Computed values

Q: What does DFT-PBEsol give for an ultrathin sheet of MoSSe (remark: doubtful)?
A: The conduction band minimum below the vacuum level is 4.37 eV.

Q: What does DFT (LDA) give for an ultrathin sheet of CdCl₂ (cadmium chloride) (space group R-3m, #166) (1 layer)?
A: The conduction band minimum below the vacuum level is 4.03 eV.

Task: estimate the DFT (LDA) result for an ultrathin sheet of Sb₂S₃ (antimony trisulfide).
Answer: conduction band minimum below the vacuum level 4.96 eV

Q: What does RPBE give for a (010) thin film of ZnHgCdTe₃ (about 9 Å thick ({100} on the underlying tetragonal axes), with Se for the outermost Te)?
A: The conduction band minimum below the vacuum level is 4.40 eV.

Task: estimate the revTPSS result for In₃AsSb₂(010) (space group Imm2, #44) (13.5 Å film).
Answer: conduction band minimum below the vacuum level 4.20 eV

Q: What does RPBE give for Sc₂YN₃(110) (space group I4/mmm, #139) (4.6 Å film)?
A: The conduction band minimum below the vacuum level is 2.08 eV.

Q: What does DFT-PBE give for ZnMnTe₂(11-20) (space group R3m, #160) (6.5 Å film) (remark: not the ground state)?
A: The conduction band minimum below the vacuum level is 4.36 eV.

Task: estimate the DFT-PBE result for a (0001) thin film of MgSnO₃ (magnesium metastannate) (about 10 Å thick, with Zn for the outermost Mg).
Answer: conduction band minimum below the vacuum level 4.43 eV

Q: What does hybrid DFT (HSE06) give for SnGeSeTe(11-20) (space group R3m, #160) (8.5 Å film)?
A: The conduction band minimum below the vacuum level is 3.87 eV.

Task: estimate the optB88-vdW result for Zn₂Mg₂S₃Se(11-20) (space group P3m1, #156) (9.9 Å film).
Answer: conduction band minimum below the vacuum level 3.33 eV

Q: What does HSEsol give for AlIn₂Sb₃(11-20) (space group P3m1, #156) (4.5 Å film)?
A: The conduction band minimum below the vacuum level is 3.57 eV.

Task: estimate the HSE06@PBE result for an ultrathin sheet of BiSb₃S₆ (remark: doubtful).
Answer: conduction band minimum below the vacuum level 4.18 eV